DFT results

## BSe (space group R-3m), pressure: 1 GPa
r2SCAN+D3(BJ) results
computed Eg^dir: 3.204 eV

## CS8Si3 (space group C2)
GGA-PBEsol results
electron effective mass: 0.92 m_0

## AsGaSZn (space group R3m), biaxially strained by -1.6% in the (0001) plane
r²SCAN results
V/N: 20.8 Å³/atom

## Ag7Co (space group Fm-3m)
GGA-PBEsol results
remark: not the ground state
mass density: 10.55 g/cm3
mean nearest-neighbour (NN) spacing: 2.829 Å
lattice parameter a: 8.002 Å
Ag-site bond length averaged over the 12 nearest neighbours: 2.829 Å

## Al2In (space group P-3m1), biaxially strained by -1% in the (0001) plane
PET-MAD-S 1.6 (machine-learned potential) results
remark: without LO-TO splitting
highest optical phonon frequency at Γ: 289 1/cm

## LaN4Sm3 (space group Pm-3m), uniaxial strain ∥ [110]: -2.4%
HSE06 results
largest local magnetic moment (spin contribution): 4.966 Bohr magnetons

## C8Nb3Si5 (space group P3m1)
GGA-PBEsol results
V/N: 11.7 Å³/atom

## C10H4Br2N4S4 (space group P21/c)
HSE06+D3(BJ) results
minimum optical phonon frequency ω_min at the Γ point (imaginary modes negative): 28.77 1/cm

## As2CaO8Sn (space group C2/m)
GGA-PBEsol results
E_form: -1.77 eV per atom

## FeGa (space group Pm-3m)
WC results
remark: doubtful: it includes the strain energy of another functional's geometry
E_form: -0.04 eV per atom

## Cu2Rh5 (space group Immm), uniaxial strain ∥ [001]: -2.4%
r2SCAN+D3(BJ)-ATM results
remark: doubtful: the average over energy may be far from the value at the Fermi level itself, and can even change the other way
N(E) within ~0.2 eV of EF: 1.253 states/eV per atom

## AgAu3Mo4Pd4 (space group C2)
r²SCAN results
N(E) within ~0.4 eV of EF: 0.750 states/eV per atom

## MgCdSeTe (space group R3m), +2% biaxial strain in the (10-10) plane, other dimensions held
GGA-PBEsol results
remark: without LO-TO splitting
highest optical phonon frequency at Γ: 229 1/cm

## Ge2PbSi (space group Amm2)
HSE06 results
N(E) within ~0.2 eV of EF: 0.028 states/eV per atom

## Co2Ni3Si10 (space group Immm), biaxially strained by -1.2% in the (001) plane
revTPSS results
N(E) within ~0.4 eV of EF: 0.163 states/eV per atom

## BaInO6Ti2 (space group Cm)
r²SCAN results
In-site bond length averaged over the 6 nearest neighbours: 2.630 Å

## CdGeO4Zn2 (space group P2/m)
MACE-MPA-0 (machine-learned potential) results
minimum optical phonon frequency ω_min at the Γ point (imaginary modes negative): -178.4 1/cm

## Sr6SSe3Te2 (space group C2/m)
SevenNet-l3i5 (machine-learned potential) results
bulk modulus B: 37 GPa

## La4CoBi2 (space group P21/m)
SevenNet-l3i5 (machine-learned potential) results
remark: doubtful: it relaxed to a cell whose proportions differ from the given one's by over 8%
arithmetic mean of the Voigt and Reuss shear moduli: 14.25 GPa
Hill-averaged Young's modulus: 37.66 GPa
relative energy vs. the I4/mmm polymorph: 37.47 meV/atom
VRH Poisson's ratio: 0.321
speed of sound (longitudinal, polycrystalline): 2.722 km/s
speed of sound (shear waves, polycrystal): 1.398 km/s

## Co4NbTi (space group R3m)
PET-OMat-S (machine-learned potential) results
bulk modulus B: 195 GPa

## Ta7Ni (space group Im-3m), +2.25% biaxial strain in the (110) plane
GGA-PBEsol results
N(E) within ~0.2 eV of EF: 1.010 states/eV per atom
strain energy: 13.10 meV/atom
direction-averaged in-plane stress σip (positive for tension): 5.366 GPa

## CdSbP (space group R3m)
LDA (VWN) results
N(E) within ~0.2 eV of EF: 0.367 states/eV per atom
average band velocity magnitude at EF: 8.575 10⁵ m/s

## CuRu2Ti3 (space group P4/mmm)
rSCAN results
N(E) within ~0.4 eV of EF: 0.645 states/eV per atom

## Hf4Pd5In (space group P4/mmm)
SevenNet-l3i5 (machine-learned potential) results
remark: without LO-TO splitting
highest optical phonon frequency at Γ: 141 1/cm